DFT results

Task: estimate the r2SCAN meta-GGA result for an O vacancy holding one H in amorphous In-Ti oxide (In:Ti = 5:1) (charge 0, with H bonded to In at 1.92 Å, In at 2.07 Å, In at 2.18 Å, and 2.53 Å from the nearest O) (remark: a learned potential made the glass).
Answer: Bader charge on H -0.48 e